DFT results

According to optB88-vdW//rev-vdW-DF2, the reaction N2H4* → 2 NH2* on Mo(110) precovered with 2.3 (EtCp) per nm² (1.75 nm² cell) (remark: not checked against measurements) has a reaction energy at infinite separation of the adsorbed species of -2.90 eV. According to RPBE//rev-vdW-DF2, the CH3C(CH2)CH3 elimination step Cu(CH3C(CH2)CH3)* ⟶ Cu* + CH3C(CH2)CH3* on an η2-CuAl(001) slab with mixed Al/Cu termination (lattice axes b < c < a) (remark: this method puts whole depositions too far uphill) has a reaction energy at infinite separation of the adsorbed species of 0.14 eV. According to r2SCAN+rVV10//rev-vdW-DF2, the reaction CH2OH* → CHOH* + H* on Al/Ru-terminated RuAl(110) (remark: not checked against measurements; the slab's lower magnetic state isn't used) has a reaction energy at infinite separation of the adsorbed species of -0.70 eV. At the r2SCAN+rVV10//rev-vdW-DF2 level, the reaction Zr(MeCp)2(CH3)* → Zr(MeCp)(CH3)* + (MeCp)* on Al-terminated D023-ZrAl3(110) (remark: this method puts whole depositions too far uphill) shows a reaction energy at infinite separation of the adsorbed species of -0.44 eV. According to PBE0-D3(BJ) on r2SCAN+rVV10 geometries, the reaction Al-O + HCl → Al-Cl + H-O of one molecule with one Al-O bond in LaAlO3 (amorphous) (minimum encountered when sampling such bonds) (remark: the same calculation in r2SCAN+rVV10 missed its lab check on reaction energies; a learned potential made the glass; the search is unsure in glasses with a metal; the attacked bond doesn't fully break) has a net reaction energy E_rxn (reference: molecule in vacuum and empty glass matrix, negative values favorable) of -1.53 eV. According to r2SCAN+rVV10//rev-vdW-DF2, CH2CO(ads) → CH2C(ads) + O(ads) on the Ir(100) surface (remark: not checked against measurements) has a reaction energy at infinite separation of the adsorbed species of 0.18 eV. According to rev-vdW-DF2//r2SCAN+rVV10, the reaction O-H* + AlBr3 → O-AlBr2* + HBr (first ligand exchange) on α-phase Al2O3(0001) surface after hydroxylation, with an areal density of bridging OH of 15.3 nm⁻² (surface cell area 1.37 nm²) (remark: not checked against measurements) has an overall reaction energy at the best site found, separated reactants to separated products of -1.72 eV. According to r2SCAN+rVV10, the reaction Al-O + H2 → Al-H + H-O of one molecule with one Al-O bond in HfAl2O5 (amorphous) (one bond chosen as representative, 1.82 Å long, coordination 5 O at the attacked Al and 3 Al at the leaving O, angles to the bond at that O 98° and 132°) (remark: this method missed its lab check on reaction energies; a learned potential made the glass; other bonds change too; the search is unsure in glasses with a metal; the attacked bond doesn't fully break) has a net reaction energy E_rxn (reference: molecule in vacuum and empty glass matrix, negative values favorable) of 1.52 eV. At the RPBE//rev-vdW-DF2 level, the reaction CH3CHCH* → CH3CCH* + H* on Si-terminated Mo5Si3(110) (remark: not checked against measurements) shows a reaction energy at infinite separation of the adsorbed species of -0.33 eV. At the optB88-vdW//rev-vdW-DF2 level, the reaction Hf(N(CH3)2)3(NH3)(Cp)* → Hf(HN(CH3)2)(N(CH3)2)2(NH2)(Cp)* on Hf/N-terminated HfN(100) (remark: this method puts whole depositions too far uphill) shows a reaction energy at infinite separation of the adsorbed species of -0.81 eV. At the r2SCAN+rVV10//rev-vdW-DF2 level, the elementary step Si3H8(ads) + Cl(ads) → SiH3SiH2SiH2(ads) + HCl(ads) on CoSi(100) (Co/Si termination) precovered with 8.5 Cl atoms/nm² (1.17 nm² surface supercell) (remark: not checked against measurements; the surface itself rearranges; it may split as it lands; the layer rearranges into a higher form than its reference, and a lower one may exist; the slab's lower magnetic state isn't used) shows a reaction energy at infinite separation of the adsorbed species of 0.25 eV. According to PBE0-D3(BJ) on r2SCAN+rVV10 geometries, the reaction Ge-Ge + H2S → Ge-SH + H-Ge of one molecule with one Ge-Ge bond in amorphous GeSe (at one 2.72 Å bond picked as typical, with the attacked Ge bonded to 2 Se and 1 Ge, and the leaving Ge to 2 Se and 2 Ge at angles of 114°, 115° and 127° to the bond) (remark: the same calculation in r2SCAN+rVV10 missed its lab check on reaction energies; a learned potential made the glass; other bonds change too; includes a lasting rearrangement of the glass) has a net reaction energy E_rxn (reference: molecule in vacuum and empty glass matrix, negative values favorable) of 0.63 eV. At the ωB97M-V//r2SCAN+rVV10 level, the ligand transfer F* + Al(C2H5)3 → C2H5* + AlF(C2H5)2, which hands C2H5 to a top Zr atom (originally bonded to 6 F) on ZrF4 (β polymorph), (100) surface (surface unit cell of 1.54 nm²) (remark: not checked against measurements; the product has a lower form) shows an overall reaction energy, separated reactants to separated products of 0.63 eV and a desorption energy of the product molecule of 2.50 eV. According to HSE06-D3(BJ)//r2SCAN+rVV10, the etch step (*Si)2SiF2 + F(g) → (*Si)SiF3 + *Si• (F• breaking the Si-Si back bond; once the site has reacted with 1 F2) on Si0.5Ge0.5(100)-(2×1) slab with every dimer atom bonded to a single F (initial Si coordination: F at 1.59, F at 1.59, Si at 2.34, Si at 2.35 Å, lateral cell area 1.22 nm²) (remark: not checked against measurements; its electronic state is in doubt; one random arrangement of the alloy) has a reaction energy from the separated reactants to the product of -3.77 eV. According to rev-vdW-DF2, the reaction iPr-dad* → CH3CH(CH3)NCHCH* + CH3CH(CH3)N* on Al-terminated NiAl(100) (iPr-dad: 1,4-diisopropyl-1,4-diazabutadiene) (remark: not checked against measurements) has a reaction energy at infinite separation of the adsorbed species of -0.74 eV. According to HSE06-D3(BJ)//r2SCAN+rVV10, the reaction F* + H* → HF(g) (recombinative desorption) at the two atoms of one dimer (Si-F and Si-H) on otherwise H-passivated 3C-SiC(001)-2×1 (surface cell area 1.52 nm²) (remark: not checked against measurements) has a ΔE_rxn (separated products) of 4.33 eV.